Computed values

Within DFT-PBEsol, a lone Ir adatom on stepped Mg(0001) at the B step (triangular microfacet) (remark: the same calculation in r2SCAN+rVV10 missed its lab check on barriers; the search for paths was incomplete; the adatom is metastable, as it's lower once it enters or rearranges the surface; it may sink or react before it hops) is found to have a diffusion barrier for hops on the terrace above the step of 0.146 eV and a migration barrier along the step bottom, by hopping of 0.221 eV.

silicon dangling bond with two Si neighbors and one O neighbor, near the interface between Si(001) and Al2O3 (0.6 Å into the Si from interface 2, the lower (001) face of Si against Al2O3, total charge 0, reaction: Si• + HF → Si-F + H) was studied in HISS (remark: one path at one site in one model; the released atom ends up bonded, not free; an end point may not be fully relaxed; the path dips below its start; not checked against measurements), where its initial-state energy, E_IS, with the lone neutral dangling bond and HF in the gas phase as the energy zero equals -0.09 eV.

Within r²SCAN + harmonic transition-state theory, a regular silicon-silicon bond near the interface of SiO2 with (001) silicon (structural model 3) (1.6 Å into the Si from interface 1, total charge 0, reaction: Si-Si + HCl → Si-Cl + H-Si) (remark: one path at one site in one model; more than one step, with one saddle converged; only H's modes are counted; no tunnelling; not checked against measurements) is found to have a forward H/D kinetic isotope effect at 125 °C of 2.7, a forward H/D kinetic isotope effect at 400 °C of 2.0, a kinetic isotope effect on the reverse rate constant, k_H/k_D, at 125 °C of 2.3 and a kinetic isotope effect on the reverse rate constant, k_H/k_D, at 400 °C of 1.8.

Within DFT-HSE06, Cr on B's site in BN in F-43m (charge -2, spin 5/2, about Td symmetry, nucleus: B with 4 N at 1.55 to 1.57 Å, 3.61 Å from the atom with the most spin, mean of 6 alike) (remark: in a test radical the isotropic part was over 25% off the all-electron value) is found to have an isotropic hyperfine parameter a for ¹¹B of -0.11 MHz and an axial part b of the boron-11 hyperfine tensor (where A∥ = a + 2b) of 0.48 MHz.

Within PBEsol on r²SCAN geometries, Si at an interstitial site in NTa in P-62m (remark: not checked against measurements; may not be converged with the cell's size; it pushes an atom of N off its site) is found to have a dissolution energy of Si, referenced to bulk Si of 6.39 eV.

Within DFT-PBEsol, the band of the scissor of NH2 bonded to Si (3 modes per cell) at the reacting site before the step N-H* + Si(nPr)(OMe)3 → N-Si(nPr)(OMe)2* + MeOH on β-Si3N4(0001) surface terminated with 6.0 NH2 and 6.0 NH per nm² (1.5 nm² supercell) (remark: not checked against measurements) is found to have an I_IR per cell (E ⊥ surface) of 88 km/mol.

Within r²SCAN+rVV10, a short-circuited Pt(111)/wurtzite Al0.67Sc0.33N(0001)/Pt(111) capacitor (8 cation planes thick, ordered alloy with zigzag chains of the rarer cation, fcc Pt strained to fit the film, abrupt single-domain model, with Ga in place of all the outermost cations at its top interface) (remark: not checked against measurements; such voltages were far off in lab checks, mostly with the wrong sign) is found to have a V_bi at D = 0 (top electron barrier minus bottom) of -0.04 V.

Within PBEsol on HSE06 geometries, Si on the Zr site paired with Y on the Zr site in monoclinic O2Zr in P21/c (charge 0, spin 1/2, about C1 symmetry, nucleus: Zr with 7 O at 2.05 to 2.31 Å, 2.12 Å from the atom with the most spin) (remark: a lower, rearranged state exists; the isotropic part lacks core polarization) is found to have a ⁹¹Zr anisotropic hyperfine coupling constant b (A∥ = a + 2b) of -1.88 MHz.

the conversion of adsorbed RhCl(PF3)2 and adsorbed aluminum into adsorbed Rh(PF3)2 and adsorbed AlCl on Rh(100) was studied in harmonic transition-state theory on RPBE//rev-vdW-DF2 (remark: a bond is so stretched that an adsorbate may be little more than its pieces; the barrier may be far too high, as the path may not begin at the reactant's lowest pose), where its log10 of the forward rate constant in s⁻¹ at 200 °C, per site at unit coverages equals 9.5, its log10 of the forward rate constant in s⁻¹ at 300 °C, per site at unit coverages equals 10.0 and its log10 of the forward rate constant in s⁻¹ at 400 °C, per site at unit coverages equals 10.4.

The etch step (*Ge)(*GeH)Ge(OH)2 + H2O(g) → (*Ge)Ge(OH)3 + *GeH2 (H2O breaking the Ge-Ge chain bond; once the site has reacted with 1 H2O) on Ge(110), with one H on each top Ge atom (1.36 nm² cell) was studied in HSE06-D3(BJ)//r²SCAN+rVV10 with a ωB97M-V cluster correction (remark: r2SCAN+rVV10 missed its lab check on barriers), where its E(TS) − E(adsorbed reactants) equals 1.84 eV, its energy of the transition state with respect to the infinitely separated reactants equals 1.40 eV and its E_a (reverse) equals 0.99 eV.

One Ar atom in Na2Si2O5 (amorphous) (at one cell's bottleneck, in a ring of 3 Na, 3 Si and 6 O atoms, centred 1.04 Å from the nearest atom of the undisturbed glass, closest contact Ar to Na 2.58 Å) was studied in r²SCAN+rVV10 (remark: not checked against measurements; a learned potential made the glass; bonds of the glass change), where its energy barrier for permeation from the gas phase to the highest saddle point on the most favourable path through the glass equals 1.75 eV, its diffusion activation energy E_D (maximum along the most favourable pathway through the glass, measured from the most stable site) equals 1.86 eV and its zero-point vibrational energy correction to the permeation barrier height equals 0.02 eV.

The reaction Ti(HCOO)* + 3 F* → Ti vacancy + TiF3(HCOO)(g) at a top Ti atom (originally bonded to 4 O and 2 F) on fluorinated anatase TiO2(101), with 10.3 F per nm² (surface unit cell of 1.16 nm²) was studied in ωB97M-V//r²SCAN+rVV10 (remark: not checked against measurements), where its energy change on desorption of the etch product equals 3.59 eV.

Within r²SCAN-D4//ωB97X-D3(BJ), gaseous CoCl2(thf) (name: dichloro(tetrahydrofuran)cobalt) (remark: not checked against measurements) is found to have an ionization energy without geometry relaxation of 8.52 eV, an AIE of 8.09 eV, a vertical first electron affinity of 1.37 eV, an adiabatic electron affinity EA_ad (anion fragments into a weakly bound complex) of 1.85 eV and a vertical detachment energy (VDE) of the anion as a loosely bound fragment complex of 3.04 eV.

Within ωB97X-D3(BJ), the transition state of the gas-phase abstraction Cu(acac)2 + O → Cu(CH3C(O)CHC(CH2)O)(acac) + OH (quartet path; acac: acetylacetonate) is found to have a r(C–H) for the bond being broken of 1.27 Å, a Mayer bond order for the C-H bond being cleaved of 0.59, an O···H separation in the nascent bond of 1.25 Å and an O–H Mayer bond order (forming bond) of 0.46.

A Zn atom (bonded to 4 O at 1.94 to 2.02 Å) in amorphous In-Ga-Zn-O (In:Ga:Zn = 2:1:3) (non-defective cell, melt-quench realization 7) was studied in HSE06 on r²SCAN geometries (remark: such values missed their lab check; a learned potential made the glass), where its nuclear quadrupole coupling constant C_Q of ⁶⁷Zn equals -16.8 MHz.

Within rev-vdW-DF2, the elementary step Al(CH3CH(CH2)CH3)3F* → Al(CH3CH(CH2)CH3)3* + F* over the Al–Ru-terminated (110) surface of RuAl (remark: this method missed its lab check) is found to have an energy barrier for the surface reaction from the adsorbed initial state of 0.50 eV.